* wurtzite ZnO alloyed with Mg at 66.7% of the cation sites, ε = +1% (biaxial), (0001) film, Mg₃₂Zn₁₆O₄₈ SQS supercell, collective wurtzite-to-wurtzite inversion via the layered-hexagonal geometry: DFT-r2SCAN (remark: the same calculation in r2SCAN+rVV10 missed its lab check; real films switch at far lower fields) ideal coercive field from the steepest point of the switching energy profile, forward 13.9 MV/cm, intrinsic coercive field for backward switching, from the steepest slope of the energy path 14.0 MV/cm
* wurtzite Al₀.₈₃Sc₀.₁₇N alloyed with Lu at 4.17% of the cation sites, fully relaxed, one Al₃₈Sc₈Lu₂N₄₈ SQS, uniform switching through the layered hexagonal (P6_3/mmc) structure: r²SCAN+rVV10 (remark: this method missed its lab check; real films switch at far lower fields) ideal coercive field from the steepest point of the switching energy profile, forward 20.8 MV/cm, intrinsic coercive field for backward switching, from the steepest slope of the energy path 20.7 MV/cm
* polar orthorhombic (Pca21) ZrO₂ with Sc on 6.25% of the cation sites and compensating vacancies on 1.56% of the O sites, Zr₃₀Sc₂O₆₃ SQS (one configuration), (001) film strained biaxially by -3%, collective polarization reversal, o-t-o path: r²SCAN+rVV10 (remark: this method missed its lab check; real films switch at far lower fields) ideal coercive field from the steepest point of the switching energy profile, forward 9.6 MV/cm, intrinsic coercive field for backward switching, from the steepest slope of the energy path 9.3 MV/cm
* polar orthorhombic (Pca21) Hf₀.₅Zr₀.₅O₂ with Ca on 3.12% of the cation sites and compensating vacancies on 1.56% of the O sites, Zr₁₆Hf₁₅CaO₆₃ SQS (one configuration), (111) film strained biaxially by +2%, collective polarization reversal, o-t-o path: DFT-r2SCAN (remark: the same calculation in r2SCAN+rVV10 missed its lab check; the tetragonal structure is no minimum here, so the path may pass by others; real films switch at far lower fields) ideal coercive field from the steepest point of the switching energy profile, forward 7.8 MV/cm, intrinsic coercive field for backward switching, from the steepest slope of the energy path 4.3 MV/cm
* Sn-doped polar orthorhombic HfO₂ (Pca2₁) with Sn on 18.8% of cation sites, mechanically free, single SQS configuration Hf₂₆Sn₆O₆₄, uniform polarization flip, spacer layers turn polar and polar layers turn into spacers: DFT-r2SCAN (remark: the same calculation in r2SCAN+rVV10 missed its lab check; real films switch at far lower fields) ideal coercive field from the steepest point of the switching energy profile, forward 18.2 MV/cm, intrinsic coercive field for backward switching, from the steepest slope of the energy path 19.8 MV/cm
* polar orthorhombic (Pca21) HfO2 with uncompensated vacancies on 1.56% of the O sites, (111) film at +2% biaxial strain, Hf32O63 cell, uniform polarization reversal through the tetragonal structure: DFT-r2SCAN (remark: the same calculation in r2SCAN+rVV10 missed its lab check; real films switch at far lower fields) ideal coercive field from the steepest point of the switching energy profile, forward 13.9 MV/cm, intrinsic coercive field for backward switching, from the steepest slope of the energy path 14.6 MV/cm
* polar orthorhombic (Pca21) HfO₂ with Lu on 12.5% of the cation sites and compensating vacancies on 3.12% of the O sites, σ = 0, Hf₂₈Lu₄O₆₂ SQS (one configuration), homogeneous P reversal through P4_2/nmc: DFT-r2SCAN (remark: the same calculation in r2SCAN+rVV10 missed its lab check; the tetragonal structure is distorted; real films switch at far lower fields) ideal coercive field from the steepest point of the switching energy profile, forward 14.5 MV/cm, intrinsic coercive field for backward switching, from the steepest slope of the energy path 7.3 MV/cm
* Pca2₁ ZrO₂ with 12.5% Nb on cation sites and 6.25% N on anion sites, unstressed, one Zr₂₈Nb₄O₆₀N₄ SQS, uniform polarization inversion, SA-type oxygen displacement across the cation planes, Pbcm structure on the path: DFT (LDA) (remark: the same calculation in r2SCAN+rVV10 missed its lab check; real films switch at far lower fields) ideal coercive field from the steepest point of the switching energy profile, forward 14.1 MV/cm, intrinsic coercive field for backward switching, from the steepest slope of the energy path 14.5 MV/cm
* wurtzite Al₀.₇₅Sc₀.₂₅N alloyed with Ga at 8.33% of the cation sites, ε = -2% (biaxial), (0001) film, Al₃₂Sc₁₂Ga₄N₄₈ SQS supercell, collective wurtzite-to-wurtzite inversion via the layered-hexagonal geometry: DFT-r2SCAN (remark: the same calculation in r2SCAN+rVV10 missed its lab check; real films switch at far lower fields) ideal coercive field from the steepest point of the switching energy profile, forward 36.9 MV/cm, intrinsic coercive field for backward switching, from the steepest slope of the energy path 36.3 MV/cm
* polar orthorhombic (Pca21) ZrO₂ with Sr on 3.12% of the cation sites and compensating vacancies on 1.56% of the O sites, (111) film with εxx = εyy = 0% in the film plane, one Zr₃₁SrO₆₃ SQS supercell, homogeneous reversal via space group Pbcm, O atoms traversing the cation planes: DFT (LDA) (remark: the same calculation in r2SCAN+rVV10 missed its lab check; real films switch at far lower fields) ideal coercive field from the steepest point of the switching energy profile, forward 17.2 MV/cm, intrinsic coercive field for backward switching, from the steepest slope of the energy path 15.4 MV/cm
* polar orthorhombic ZrO₂ whose cation sites are 12.5% Y and 6.25% Si, with 3.12% of the O sites vacant to compensate, unstressed, one Zr₂₆Y₄Si₂O₆₂ SQS, uniform polarization inversion, SA-type oxygen displacement across the cation planes, Pbcm structure on the path: r²SCAN+rVV10 (remark: this method missed its lab check; real films switch at far lower fields) ideal coercive field from the steepest point of the switching energy profile, forward 17.9 MV/cm, intrinsic coercive field for backward switching, from the steepest slope of the energy path 24.9 MV/cm
* wurtzite Al0.67Sc0.33N with La on 8.33% of the cation sites, stress-free, one quasi-random Al28Sc16La4N48 cell, uniform polarization reversal through the layered hexagonal structure: DFT (LDA) (remark: the same calculation in r2SCAN+rVV10 missed its lab check; real films switch at far lower fields) ideal coercive field from the steepest point of the switching energy profile, forward 14.8 MV/cm, intrinsic coercive field for backward switching, from the steepest slope of the energy path 15.7 MV/cm
* HfO₂ in space group Pca2₁ (No. 29), (111)-oriented film under +1% epitaxial (biaxial) strain, coherent switching in which polar and spacer layers interchange: r²SCAN+rVV10 (remark: this method missed its lab check; real films switch at far lower fields) ideal coercive field from the steepest point of the switching energy profile, forward 16.5 MV/cm, intrinsic coercive field for backward switching, from the steepest slope of the energy path 16.4 MV/cm
* Ce-doped polar orthorhombic HfO₂ (Pca2₁) with Ce on 6.25% of cation sites, unstressed, one Hf₃₀Ce₂O₆₄ SQS, uniform polarization inversion, SA-type oxygen displacement across the cation planes, Pbcm structure on the path: DFT (LDA) (remark: the same calculation in r2SCAN+rVV10 missed its lab check; real films switch at far lower fields) ideal coercive field from the steepest point of the switching energy profile, forward 19.5 MV/cm, intrinsic coercive field for backward switching, from the steepest slope of the energy path 19.9 MV/cm
* wurtzite Al₀.₇₅Sc₀.₂₅N alloyed with La at 8.33% of the cation sites, ε = +2% (biaxial), (0001) film, Al₃₂Sc₁₂La₄N₄₈ SQS supercell, collective wurtzite-to-wurtzite inversion via the layered-hexagonal geometry: r²SCAN+rVV10 (remark: this method missed its lab check; real films switch at far lower fields) ideal coercive field from the steepest point of the switching energy profile, forward 21.5 MV/cm, intrinsic coercive field for backward switching, from the steepest slope of the energy path 20.2 MV/cm
* wurtzite GaN with Ca on 8.33% of the cation sites and Ta on 4.17% of the cation sites, stress-free, one quasi-random Ga42Ca4Ta2N48 cell, uniform polarization reversal through the layered hexagonal structure: r²SCAN+rVV10 (remark: this method missed its lab check; real films switch at far lower fields) ideal coercive field from the steepest point of the switching energy profile, forward 33.3 MV/cm, intrinsic coercive field for backward switching, from the steepest slope of the energy path 34.1 MV/cm